{"formula": "amorphous In2O3", "case": "O atom (of a hydroxyl; neighbours In at 2.22 Å (which has 6 O), In at 2.25 Å (6 O), In at 2.27 Å (6 O); H at 0.985 Å; 0.98 Å from the defect) at interstitial H (charge +1; as a hydroxyl; nearest metals In at 2.4 Å, In at 2.7 Å, In at 2.8 Å, In at 2.9 Å and In at 3.7 Å)", "xc": "LAK on r²SCAN geometries", "remark": "such values missed their lab check; a learned potential made the glass", "¹⁷O quadrupolar coupling constant C_Q [MHz]": -4.78, "quadrupolar asymmetry parameter η_Q": 0.23}
{"formula": "gaseous Te(NH2)(OtBu)", "case": "name: amido(tert-butoxo)tellurium", "xc": "ωB97M-V//ωB97X-D3(BJ)", "contribution of tellurium 5p atomic orbitals to the molecular orbital holding the excess electron in the relaxed anion [%]": 58, "contribution of oxygen 2p atomic orbitals to the molecular orbital holding the excess electron in the relaxed anion [%]": 17, "contribution of nitrogen 2p atomic orbitals to the molecular orbital holding the excess electron in the relaxed anion [%]": 17, "√⟨r²⟩ of the excess-electron orbital at the anion's equilibrium structure [Å]": 2.0}
{"formula": "aqueous etch step in which OH⁻ breaks the Si-O bond of the SiH(CH3)2-OSiH3 cluster (a model for a silylated oxide or low-k layer)", "case": "3 additional explicit water molecules, 1 M etchant, associative mechanism", "xc": "LC-ωPBE-D3(BJ)/SMD//B3LYP-D4", "remark": "this method missed its lab check", "ΔG(separated reactants → reactant complex) at 25 °C [kJ/mol]": 40.0, "ΔG‡(TS1) vs. separated reactants (Si–O formation, 25 °C) [kJ/mol]": 63.0, "free energy of the adduct intermediate relative to the isolated reactants at 25 °C [kJ/mol]": 49.2, "ΔG‡(TS2) with respect to the separated reactants for Si–O bond scission at 25 °C [kJ/mol]": 58.5, "ΔG of the product complex vs. separated reactants (25 °C) [kJ/mol]": 7.2}
{"formula": "clean Al(111) surface", "case": "surface Al atom (bonded to 9 Al, and to Ta of the adsorbate; 0.1 Å below the adsorbate-free surface's top heavy atom; one of 2 alike) beside the adsorbed product of the step TaCl5 → TaCl4* + Cl*, adsorbate coverage of 0.91 per nm²", "xc": "r²SCAN+rVV10", "remark": "the product may have lower forms", "smallest bond length d(Al–Al) [Å]": 2.77, "longest Al–Al bond length [Å]": 2.94, "Al–Ta(ads) bond length [Å]": 2.72}
{"formula": "a shorted capacitor of wurtzite Al0.67Sc0.33N (0001) between Ti-ended TiN(111) electrodes", "case": "8 cation planes thick, ordered alloy with zigzag chains of the rarer cation, rock-salt TiN strained to fit the film, abrupt single-domain model, with Pt in place of the metal of the electrode's first plane at its top interface, at the top electrode", "xc": "LDA on r²SCAN+rVV10 geometries", "remark": "the same calculation in r2SCAN+rVV10 missed its lab check; the electrode is strained by up to 5.6%; an electrode reconstructed; includes any change in the interface's bonding", "Φ_n(P away from electrode) − Φ_n(P toward electrode) [eV]": -0.56}
{"formula": "amorphous indium gallium zinc oxide with an atomic ratio of In:Ga:Zn = 3:1:1", "case": "O atom (bonded to 2 In and 1 Zn; 3.50 Å from the defect) at an O vacancy (charge +2; the missing O was bonded to 2 In, 1 Ga and 1 Zn; nearest metals Zn at 2.3 Å, In at 2.5 Å, In at 2.7 Å, Ga at 2.9 Å and In at 3.1 Å)", "xc": "DFT-r2SCAN", "remark": "not checked against measurements; a learned potential made the glass; without the cell's charged background, about 0.2 eV higher per unit of positive charge; with the core hole its sign may differ", "initial-state O 1s core-level binding energy shift relative to the O average in the defect-free film [eV]": -0.43, "initial-state ΔBE(O 1s) vs. the same atom without the defect [eV]": 0.16}
{"formula": "gaseous BMe3(thf)⁺", "case": "doublet, cation of: trimethyl(tetrahydrofuran)boron", "xc": "ωB97X-D3(BJ)", "largest angle subtended at B by C and O [°]": 115}
{"formula": "amorphous Ni50Ta50 with one Ta atom replaced by Re", "case": "arithmetic mean over sites", "xc": "PBEsol on r²SCAN geometries", "remark": "the same calculation in r2SCAN missed its lab check; a learned potential made the glass; only 2 sites gave a value; sites were chosen for an easy hop of the host's atom", "excess activation energy of vacancy-mediated hopping over Ta's own (hop barrier difference less vacancy binding) [eV]": 1.18}
{"formula": "the aqueous oxidation of the Ga-As bond of Ga(OH)2(H2O)-AsH2 (a cluster model of GaAs) by H2O2", "case": "6 further explicit waters, etchant at 1 mol/L, multistep oxidation", "xc": "ωB97M-V/SMD//B3LYP-D4", "remark": "this method missed its lab check; probably too high, as this functional overestimates saddles with a long O-O bond; includes the metal's uptake of water; the metal may hold too few waters", "ΔE(TS2) relative to separated reactants, As-O formation with Ga-As and O-O cleavage and H transfer [kJ/mol]": 38.8}
{"formula": "vacant O site near the boundary between SiO2 and GaN(1-100)", "case": "0.7 Å into the a-SiO2 from interface 1", "xc": "DFT-HSE06", "remark": "one site in one model; this method missed its lab check", "ε(+2/+1) − E_VBM, GaN [eV]": 0.32, "ε(+1/0) − E_VBM, GaN [eV]": 1.20}
{"formula": "outward hopping of N atoms at the stepped (211) facet of Rh", "case": "weakest-bound N_ads of 4 per cell (5.6 atoms nm⁻²), starting 2.15–4.3 Å below the surface and ending in the first 2.15 Å below it, both at minimum-energy sites, coadsorbates staying on the surface", "xc": "BEEF-vdW on rescaled rev-vdW-DF2 geometries", "remark": "not checked against measurements; not the effective barrier, as the route passes a lower minimum that would trap the atom", "energy of the saddle point relative to the starting site, without zero-point energy [eV]": 0.99}
{"formula": "clean Mo(110) surface", "case": "surface Mo atom (bonded to 10 Mo, and to N of the adsorbate; 0.1 Å above the adsorbate-free surface's top heavy atom) beside intact adsorbed SiH3(NEt2), adsorbate coverage of 0.89 per nm²", "xc": "PBEsol ΔSCF on r²SCAN+rVV10 geometries", "remark": "its lab check passed, but had no case like this; at best metastable, as a reacted form is lower", "Mo 3d5/2 core-level binding energy (CLBE, Fermi-level reference, aligned to one measured peak) [eV]": 227.82, "ΔBE(Mo 3d5/2) vs. the substrate peak [eV]": -0.07}
{"formula": "OSG network (SiCOH) of composition Si32C16O48H32 whose bridging units are 25% CH2", "case": "reaction Si-O + H2S → Si-SH + H-O of one molecule with one Si-O bond, at one Si–O–Si linkage of 135°, 1.64 Å breaking bond selected for a low-energy saddle point, target Si bonded to 3 O and 1 C, leaving O to 2 Si", "xc": "r²SCAN+rVV10", "remark": "not checked against measurements; the glass is a bond-switching model", "E(pre-reaction complex) − E(empty glass) − E(free molecule) [eV]": -0.16}
{"formula": "Si0.5Ge0.5(100)-(2×1), with one Cl on each dimer atom", "case": "surface Si atom (bonded to Cl, Si and 3 Ge; 2.9 Å below the adsorbate-free surface's top heavy atom) beside intact adsorbed pyridine, coverage 0.82 per nm²", "xc": "PBEsol ΔSCF on r²SCAN+rVV10 geometries", "remark": "one random arrangement of the alloy; a bond of the surface opens", "Si 2p3/2 binding energy (referenced to the vacuum level of the adsorbate-free surface, calibrated to one measured line) [eV]": 105.84, "ΔBE(Si 2p3/2) vs. the substrate peak [eV]": 0.47}
{"formula": "amorphous HfO2 surface with 6.7 OH groups per square nanometer", "case": "reaction O-TiCl3* + H2O → O-TiCl2(OH)* + HCl (co-reactant's ligand exchange; following O-H* + TiCl4 → O-TiCl3* + HCl; the grafted Ti is bonded to one O and one OH of the surface), cell area 1.19 nm²", "xc": "HSE06-D3(BJ)//r²SCAN+rVV10", "remark": "not checked against measurements; one patch of a glass that a learned potential made", "adsorption energy E_ads of the reactant (negative = exothermic) [eV]": -0.59, "ΔE_rxn (separated reactants → separated products) [eV]": 0.07, "reaction energy ΔE from non-interacting reactants to adsorbed products, desorption not included [eV]": -0.50, "desorption energy E_des of the gaseous product [eV]": 0.58}
{"formula": "clean (1-102)-oriented α-Al2O3 surface", "case": "surface Al atom (bonded to 5 O, and to O of the adsorbate; 0.2 Å below the adsorbate-free surface's top heavy atom) beside intact adsorbed MeOH, adsorbate coverage of 0.82 per nm²", "xc": "PBEsol ΔSCF on r²SCAN+rVV10 geometries", "remark": "its calibration, in a metal, may not carry over", "Al 2p3/2 binding energy (referenced to the vacuum level of the adsorbate-free surface, calibrated to one measured line) [eV]": 79.06}